DFT results

* reaction Al(CH3)3* → Al(CH3)2* + CH3* on Al/Ni-terminated NiAl(110) precovered with 1.2 dmap per nm², 1.64 nm² cell, dmap: 1-dimethylamino-2-propoxide: rev-vdW-DF2 (remark: this method missed its lab check on clean surfaces' barriers; counts from the reactant's rearranged layer; the top may be too high, as its layer is in a higher form than the reactant's; the search may have missed a lower arrangement of the layer; it binds differently on the clean surface; the clean surface's cell may differ in width) energy of the transition state less that on the clean surface, both relative to the gas 0.20 eV
* the reaction AlH(CH3)2* → Al(CH3)2* + H* on Al-terminated Al3Ta(110) precovered with 8.6 CH3O per nm², 1.4 nm² cell: RPBE//rev-vdW-DF2 (remark: the layer has a lower arrangement that the search missed; the surface itself rearranges; the layer rearranges into a higher form than its reference, and a lower one may exist; the barrier may be too low, as DFT didn't follow the whole path; it binds differently on the clean surface) energy of the transition state less that on the clean surface, both relative to the gas 1.80 eV
* reaction ScCp2Cl* → ScCp2* + Cl* on Al/Sc-terminated Al3Sc(111) precovered with 10.3 Sc per nm², 2.03 nm² of surface per periodic cell: optB88-vdW//rev-vdW-DF2 (remark: the same calculation in rev-vdW-DF2 missed its lab check on clean surfaces' barriers; the program warned about an electronic state; it binds differently on the clean surface) energy of the transition state less that on the clean surface, both relative to the gas -2.05 eV
* dissociation of adsorbed AlH(CH₃)₂ into adsorbed AlH(CH₃) and CH₃ on Al-terminated RuAl(100) with 13.0 preadsorbed F atoms per nm², 1.07 nm² of surface per periodic cell: rev-vdW-DF2 (remark: this method missed its lab check on clean surfaces' barriers; the barrier may be too high, as the path starts above the reactants' lowest state; the saddle has no imaginary mode on a rigid slab; the surface itself rearranges; the layer rearranges into a higher form than its reference, and a lower one may exist; the saddle is mainly another motion than the bond's breaking; it binds differently on the clean surface) energy of the transition state less that on the clean surface, both relative to the gas 0.82 eV
* reaction Ru(CH2CHCHCH2)(PhEt)* → Ru(CH2CHCHCH2)* + PhEt* on Ru(10-15) precovered with 1.2 PhEt per nm², 1.69 nm² cell, PhEt: ethylbenzene: rev-vdW-DF2 (remark: this method missed its lab check on clean surfaces' barriers; the barrier may be too high, as the path starts above the reactants' lowest state; the saddle has no imaginary mode on a rigid slab; the clean surface's value is doubtful) energy of the transition state less that on the clean surface, both relative to the gas 0.39 eV
* MoOCl₄* → MoOCl₃* + Cl* on the Si-terminated tetragonal MoSi₂(112) surface with 6.5 CH₃/nm² preadsorbed, 1.24 nm² of surface per periodic cell: rev-vdW-DF2 (remark: this method missed its lab check on clean surfaces' barriers; the layer has a lower arrangement that the search missed; the barrier may be too high, as the path starts above the reactants' lowest state; the surface itself rearranges; the layer rearranges into a higher form than its reference, and a lower one may exist; may include a further rebuilding of the surface) energy of the transition state less that on the clean surface, both relative to the gas 1.81 eV
* the reaction Ir(EtCp)(chd)* → Ir(cyclo[CH2CHCHCHCHCH])(EtCp)* + H* on Ir(111) precovered with 3.7 NH per nm², 1.61 nm² cell, chd: 1,3-cyclohexadiene: r²SCAN+rVV10//rev-vdW-DF2 (remark: the same calculation in rev-vdW-DF2 missed its lab check on clean surfaces' barriers; the layer has a lower arrangement that the search missed; the search may have missed a lower arrangement of the layer; it binds differently on the clean surface) energy of the transition state less that on the clean surface, both relative to the gas 0.80 eV
* SiH₄* dissociation into SiH₃* and H* on Si-terminated TaSi₂(101̄2) with 9.2 preadsorbed Cl atoms per nm², 1.53 nm² of surface per periodic cell: r²SCAN+rVV10//rev-vdW-DF2 (remark: the same calculation in rev-vdW-DF2 missed its lab check on clean surfaces' barriers; the layer has a lower arrangement that the search missed; the surface itself rearranges; the layer rearranges into a higher form than its reference, and a lower one may exist; may include a further rebuilding of the surface; the layer is metastable; it binds differently on the clean surface) energy of the transition state less that on the clean surface, both relative to the gas 1.59 eV
* H loss from SiH₂Cl₂* to give SiHCl₂* and H* on the Si-terminated (110) facet of Mo₃Si already carrying 8.9 Si adatoms per nm², 1.35 nm² of surface per periodic cell: r²SCAN+rVV10//rev-vdW-DF2 (remark: the same calculation in rev-vdW-DF2 missed its lab check on clean surfaces' barriers; it binds differently on the clean surface) energy of the transition state less that on the clean surface, both relative to the gas 1.34 eV
* reaction SiH₃Cl* → SiH₃* + Cl* on Co/Si-terminated CoSi(100) precovered with 8.5 Cl per nm², 1.17 nm² of surface per periodic cell: r²SCAN+rVV10//rev-vdW-DF2 (remark: the same calculation in rev-vdW-DF2 missed its lab check on clean surfaces' barriers; the saddle has no imaginary mode on a rigid slab; the layer rearranges into a higher form than its reference, and a lower one may exist; the slab's lower magnetic state isn't used; it binds differently on the clean surface) energy of the transition state less that on the clean surface, both relative to the gas 4.45 eV
* reaction Rh(acac)(cod)* → Rh(cod)* + acac* on Rh(211) precovered with 7.9 O per nm², 1.78 nm² cell, acac: acetylacetonate, cod: 1,5-cyclooctadiene: rev-vdW-DF2 (remark: this method missed its lab check on clean surfaces' barriers; the clean surface was searched harder than the layer; only an estimate, as no saddle converged; it binds differently on the clean surface) energy of the transition state less that on the clean surface, both relative to the gas 2.16 eV
* decomposition of adsorbed Ti(CH₃)Cl₃ to adsorbed Ti(CH₂)Cl₃ and adsorbed H on silicon-terminated C54 TiSi₂(111) with 10.3 preadsorbed chlorine atoms per square nanometer, 1.36 nm² of surface per periodic cell: rev-vdW-DF2 (remark: this method missed its lab check on clean surfaces' barriers; the layer has a lower arrangement that the search missed; the surface itself rearranges; counts from the reactant's rearranged layer; the top may be too high, as its layer is in a higher form than the reactant's; may include a further rebuilding of the surface; the clean surface was searched harder than the layer; it binds differently on the clean surface) energy of the transition state less that on the clean surface, both relative to the gas 1.58 eV
* reaction NiCp(NO)* → Ni(NO)* + (Cp)* on Si-terminated NiSi2(111) precovered with 15.6 Si per nm², 1.15 nm² of surface per periodic cell: r²SCAN+rVV10//rev-vdW-DF2 (remark: the same calculation in rev-vdW-DF2 missed its lab check on clean surfaces' barriers; the surface itself rearranges; the clean surface was searched harder than the layer; only an estimate, as no saddle converged) energy of the transition state less that on the clean surface, both relative to the gas 1.08 eV
* loss of one O atom from adsorbed MoO₂F₂ to the Mo(110) surface, leaving MoOF₂* and O*, at a zinc precoverage of 14.3 atoms per nm², 1.12 nm² of surface per periodic cell: rev-vdW-DF2 (remark: this method missed its lab check on clean surfaces' barriers; the barrier may be too high, as the path starts above the reactants' lowest state; the clean surface was searched harder than the layer) energy of the transition state less that on the clean surface, both relative to the gas 4.21 eV
* Rh(CH₂CHCH₂)(CO)₂* dissociation to Rh(CO)₂* and CH₂CHCH₂* on Al–Rh-terminated RhAl(110) with an adlayer of 15.8 Al atoms nm⁻², 1.01 nm² of surface per periodic cell: rev-vdW-DF2 (remark: this method missed its lab check on clean surfaces' barriers; the surface itself rearranges; DFT didn't follow the whole path; the saddle is mainly another motion than the bond's breaking; it binds differently on the clean surface) energy of the transition state less that on the clean surface, both relative to the gas 0.66 eV
* reaction CoCp(CO)2* → Co(CO)2* + (Cp)* on Si-terminated CoSi2(111) precovered with 8.1 H per nm², 1.49 nm² of surface per periodic cell: RPBE//rev-vdW-DF2 (remark: the layer has a lower arrangement that the search missed; DFT didn't follow the whole path; it binds differently on the clean surface; the clean surface's value is doubtful) energy of the transition state less that on the clean surface, both relative to the gas 0.04 eV
* reaction AlH(CH₃)₂* → AlH(CH₃)* + CH₃* on Al/Ir-terminated IrAl(110) precovered with 7.8 CH₃ per nm², 1.02 nm² of surface per periodic cell: optB88-vdW//rev-vdW-DF2 (remark: the same calculation in rev-vdW-DF2 missed its lab check on clean surfaces' barriers; the saddle has no imaginary mode on a rigid slab; the surface itself rearranges; the layer rearranges into a higher form than its reference, and a lower one may exist; the clean surface was searched harder than the layer; it binds differently on the clean surface) energy of the transition state less that on the clean surface, both relative to the gas 3.42 eV
* the reaction Ni(dmap)2* → Ni(CH3N(CH3)CH2C(CH3)O)(dmap)* + H* on Ni/Si-terminated NiSi(111) precovered with 7.8 Ni per nm², 1.54 nm² cell, dmap: 1-dimethylamino-2-propoxide: optB88-vdW//rev-vdW-DF2 (remark: the same calculation in rev-vdW-DF2 missed its lab check on clean surfaces' barriers; the barrier may be too high, as the path starts above the reactants' lowest state; the clean surface was searched harder than the layer; it binds differently on the clean surface) energy of the transition state less that on the clean surface, both relative to the gas 0.74 eV
* H loss from W(CH₃)₆* to give W(CH₂)(CH₃)₅* and H* on the Si-terminated (112) facet of tetragonal-phase WSi₂ already covered by 7.2 H adatoms per nm², 1.24 nm² of surface per periodic cell: rev-vdW-DF2 (remark: this method missed its lab check on clean surfaces' barriers; only an estimate, as no saddle converged; the clean surface's value is doubtful) energy of the transition state less that on the clean surface, both relative to the gas 0.02 eV
* reaction Cu(hfac)(cod)* + H* → Cu(cod)* + Hhfac* on Al-terminated θ-CuAl2(001) precovered with 13.7 H per nm², 1.83 nm² cell, Hhfac: hexafluoroacetylacetone (enol), cod: 1,5-cyclooctadiene, hfac: hexafluoroacetylacetonate: optB88-vdW//rev-vdW-DF2 (remark: the same calculation in rev-vdW-DF2 missed its lab check on clean surfaces' barriers; the surface itself rearranges; the layer rearranges into a higher form than its reference, and a lower one may exist; may include a further rebuilding of the surface; the clean surface was searched harder than the layer; only an estimate, as no saddle converged; it binds differently on the clean surface; the clean surface's cell may differ in width; the clean surface's value is doubtful) energy of the transition state less that on the clean surface, both relative to the gas 1.28 eV
* reaction SiHCl3* → SiCl3* + H* on Si-terminated PtSi(011) (axes b < a < c) precovered with 3.8 CH2CHCH2 per nm², 1.58 nm² of surface per periodic cell: rev-vdW-DF2 (remark: this method missed its lab check on clean surfaces' barriers; the barrier may be too high, as the path starts above the reactants' lowest state; it binds differently on the clean surface) energy of the transition state less that on the clean surface, both relative to the gas 0.61 eV
* reaction NiCp(NO)* → Ni(cyclo[CCHCHCHCH])(NO)* + H* on Ni-terminated δ-Ni2Si(100) (axes b < a < c) precovered with 5.7 CH3 per nm², 1.05 nm² of surface per periodic cell: rev-vdW-DF2 (remark: this method missed its lab check on clean surfaces' barriers; the layer rearranges into a higher form than its reference, and a lower one may exist; it binds differently on the clean surface) energy of the transition state less that on the clean surface, both relative to the gas 1.83 eV
* reaction Ti(N(CH3)2)2Cl2* → Ti(N(CH3)2)Cl2* + N(CH3)2* on Al-terminated Al3Ti(110) precovered with 7.1 CH3 per nm², 1.4 nm² of surface per periodic cell: optB88-vdW//rev-vdW-DF2 (remark: the same calculation in rev-vdW-DF2 missed its lab check on clean surfaces' barriers; the layer has a lower arrangement that the search missed; the layer rearranges into a higher form than its reference, and a lower one may exist; the search may have missed a lower arrangement of the layer; the layer is metastable; only an estimate, as no saddle converged; it binds differently on the clean surface) energy of the transition state less that on the clean surface, both relative to the gas 4.09 eV